Computed values

Pca2_1 HfO2 (001) slab in vacuum (6 cation layers), polar c axis, 1 O replaced by 2 Cl apiece on each surface per 26 Å² cell, faces labeled by the as-cut polarization
functional: one-shot HSE06 on r2SCAN+rVV10 orbitals and geometries
remark: not checked against measurements; the film left that phase as it relaxed, and what it became depends on the search
excess energy normalised to surface area, averaged over both sides, taking the crystal and free HCl and H2O at 0 K as zero: 1.058 J/m²
E_form referenced to monoclinic P21/c bulk and free molecular HCl and H2O at 0 K: 360.1 meV per cation

otherwise H-passivated Si(001)-(2×1) surface, band of the Ge-C stretch of CH3 bonded to Ge (one mode per cell) at the reacting site after the step SiH3CH3(g) → SiH3* + CH3* (at neighbouring atoms of two dimers in one row (bare Ge and bare Ge)), A_cell = 2.4 nm²
functional: r2SCAN+rVV10
remark: the product may have lower forms
harm. freq.: 566 1/cm
ω_harm (D in place of H): 521 1/cm

bare NiSi(010), in the setting Pnma, whose b is the shortest axis, F atom (in F5W; bonded to W, and to Si of the surface) of reacted WF6 (split into F5W (on Si) and F (on Si)), coverage 0.89 per nm²
functional: r2SCAN ΔSCF on r2SCAN+rVV10 geometries
remark: not checked against measurements; the thin slab distorts; the surface is metastable, as it has a lower form; other products may be lower
F 1s XPS chemical shift referenced to F bonded to W in the free WF6 molecule after addition of the adsorbate-free surface's work function: -2.59 eV
F 1s initial-state shift vs. W-bound F in WF6(g), adsorbate-free surface work function added: -0.12 eV
final-state contribution to the F 1s core-level shift relative to F bonded to W in gas-phase WF6, with the work function of the adsorbate-free surface added: -2.47 eV

Al-terminated Al3Ta(110) with an adlayer of H atoms, lateral cell area: 1.4 nm²
functional: rev-vdW-DF2
remark: the surface itself rearranges
work function Φ at 15.1 nm⁻²: 4.30 eV
layer-averaged Bader charge of the adsorbates at a surface density of 15.1 nm⁻²: -0.73 e
work function Φ at 17.2 nm⁻²: 4.42 eV
layer-averaged Bader charge of the adsorbates at a surface density of 17.2 nm⁻²: -0.73 e
work function Φ at 23.7 nm⁻²: 4.66 eV
layer-averaged Bader charge of the adsorbates at a surface density of 23.7 nm⁻²: -0.72 e

a 3-layer stack of InSe in AbbA CaaC AbbA stacking, sites lettered from the bottom, anions in capitals, doped by two symmetric gates, carriers at 300 K, atoms held fixed, steps are vacuum above minus below, each extrapolated to the plane midway between the outermost atoms
functional: rev-vdW-DF2 with spin-orbit coupling
remark: the same calculation in r2SCAN+rVV10 missed its lab check
step in electrostatic potential with 3×10¹³ excess electrons per cm²: 0.0 mV

amorphous In-Zn mixed oxide with a molar In-to-Zn ratio of 1:3, O atom (bonded to 2 In and 2 Zn; 3.35 Å from the defect) at interstitial H (charge -1; as a hydroxyl; nearest metals Zn at 2.4 Å, In at 2.5 Å, Zn at 2.6 Å, In at 2.6 Å and Zn at 2.8 Å)
functional: r²SCAN
remark: such values missed their lab check; a learned potential made the glass; metals trap two of the electrons, and in HSE06 such forms are almost never as stable as charge +1; includes a lasting rearrangement of the glass
nuclear quadrupole coupling constant C_Q of ¹⁷O: 1.78 MHz
quadrupolar asymmetry parameter ηQ: 0.50

pristine Mo(110), reaction Hf(NMe2)4 → Hf(NMe2)3* + NMe2* (Hf(NMe2)4 = tetrakis(dimethylamido)hafnium) at a full inhibitor layer of aniline (bound by aniline → C6H6N* + ½ H2; 2.6 per nm²), supercell area 1.54 nm², p_gas = 10 Pa
functional: transition-state theory on optB88-vdW//r2SCAN+rVV10
remark: not checked against measurements; from a constrained structure, not a true saddle; the final products' energy is unknown; with estimated vibrations
log10 of the net turnover frequency in s⁻¹ at 150 °C, neglecting competing reactions: -32.7
log10 of the net turnover frequency in s⁻¹ at 250 °C, neglecting competing reactions: -27.6
log10 of the net turnover frequency in s⁻¹ at 350 °C, neglecting competing reactions: -24.2

Ta2N (space group P-31m, #162), Al diffusion by exchange with a vacancy, Ta-site substitutional–vacancy pair, vacancy also on the Ta site
functional: PBEsol on r2SCAN geometries
remark: not checked against measurements; activation energies built on it missed their lab check
migration energy in the (001) plane: 3.56 eV
upper bound on the migration barrier for three-dimensional diffusion: 3.90 eV
energy of the highest solute–vacancy exchange transition state above the lowest-energy solute–vacancy pair: 0.93 eV

non-crystalline InGaZnO4, Ga atom (with a share of the trapped electrons; neighbours O at 1.89, 1.90 and 1.91 Å; nearest metal Zn at 2.46 Å; 2.65 Å from the defect) at interstitial H (charge -1; as a hydroxyl; nearest metals In at 2.6 Å, Zn at 2.6 Å, Ga at 2.7 Å, In at 2.7 Å and In at 2.7 Å)
functional: r²SCAN
remark: not checked against measurements; a learned potential made the glass; metals trap two of the electrons, and in HSE06 such forms are almost never as stable as charge +1; without the cell's charged background, about 0.2 eV higher per unit of positive charge; with the core hole its sign may differ
Ga 1s BE shift (initial state only) vs. mean Ga BE of the defect-free film: 0.10 eV
initial-state ΔBE(Ga 1s) vs. the same atom without the defect: 0.21 eV

HF2⁻-induced splitting of Si(OSiH3)(OH)2-OSiH3 (SiO2 model cluster) at its Si–O bond under aqueous conditions, 3 additional explicit water molecules, 1 M etchant, associative mechanism
functional: ωB97M-V/SMD//B3LYP-D4
remark: this method missed its lab check; in ωB97M-V/SMD it lies below a neighboring minimum, so is no barrier from that side; the vibrations don't confirm a saddle
G_rel of the 2nd TS (H transfer, 25 °C, reference: reactants at infinite separation): 32.7 kJ mol⁻¹

Ir (space group Fm-3m, #225), sheared along [11-2] on (111) with all other stress components relaxed to a constant 2 GPa hydrostatic tension, stress and strain in excess of their hydrostatic values
functional: GGA-PBEsol
true shear stress τ at γ = 1.4%: 2.93 GPa
true shear stress τ at γ = 3.5%: 7.14 GPa
true shear stress τ at γ = 7%: 13.3 GPa
true shear stress τ at γ = 10.5%: 17.9 GPa

zinc-blende GaSb (space group F-43m, #216), B_Ga defect, charge state q = 0
functional: GGA-PBEsol
remark: the host's gap nearly or wholly closes in this functional
harmonic boron–antimony stretch constant for the 4 closest antimony atoms: 4.4 eV/Å²

pristine Ru(0001), reaction Ru(EtCp)2 → C14H17Ru* + H* (by C-H scission; Ru(EtCp)2 = bis(ethylcyclopentadienyl)ruthenium) at a full inhibitor layer of chlorotrimethylsilane (bound by SiMe3Cl → SiC3H8Cl* + ½ H2; 1.9 per nm²), less one molecule per cell,, supercell area 1.57 nm², p_gas = 10 Pa
functional: transition-state theory on r2SCAN+rVV10
remark: not checked against measurements; an unconfirmed saddle; assumes that the H is carried off; the inhibitors move aside, over an unknown barrier; the reference layer relaxed to a lower form; with estimated vibrations
log10 of the net turnover frequency in s⁻¹ at 150 °C, neglecting competing reactions: 4.2
log10 of the net turnover frequency in s⁻¹ at 250 °C, neglecting competing reactions: 4.1
log10 of the net turnover frequency in s⁻¹ at 350 °C, neglecting competing reactions: 4.1

amorphous Ga-Zn oxide (Ga:Zn = 1:1), O atom (bonded to 2 Ga and 1 Zn; 3.27 Å from the defect) at an O vacancy (charge +2; the missing O was bonded to 1 Ga and 3 Zn; nearest metals Zn at 2.0 Å, Zn at 2.3 Å, Zn at 2.5 Å, Ga at 3.2 Å and Ga at 3.2 Å)
functional: HSE06 on r2SCAN geometries
remark: such values missed their lab check; a learned potential made the glass; includes a lasting rearrangement of the glass
nuclear quadrupole coupling constant C_Q of ¹⁷O: 6.94 MHz

m-ZrO2, H_O defect, O site with CN = 3, q = +1, defect conc. 1E20/cm3, excl. free-carrier scattering
functional: PBEsol (partly with r2SCAN force constants) + T-matrix and Boltzmann transport
remark: the same calculation in r2SCAN missed its lab check on dopants that give free carriers; the host's anharmonic force constants fit less well than usual
mode-averaged phonon scattering rate at 1.5 THz due solely to defect-induced mass disorder: 0.016 ns⁻¹
mode-averaged phonon scattering rate at 2 THz due solely to defect-induced mass disorder: 0.051 ns⁻¹
mode-averaged phonon scattering rate at 3 THz due solely to defect-induced mass disorder: 0.30 ns⁻¹
mode-averaged phonon scattering rate at 4 THz due solely to defect-induced mass disorder: 3.6 ns⁻¹
mode-averaged phonon scattering rate at 6 THz due solely to defect-induced mass disorder: 11 ns⁻¹
mode-averaged phonon scattering rate at 8 THz due solely to defect-induced mass disorder: 25 ns⁻¹

an isolated pair of neutral Cr and W atoms, lowest electronic state found, spin-unrestricted
functional: scalar-relativistic r2SCAN
⟨S**2⟩ at r = 0.3 Å: 2.01
⟨S**2⟩ at r = 0.35 Å: 6.01
⟨S**2⟩ at r = 0.4 Å: 2.02
⟨S**2⟩ at r = 0.45 Å: 2.02
⟨S**2⟩ at r = 0.5 Å: 2.01
⟨S**2⟩ at r = 0.6 Å: 2.01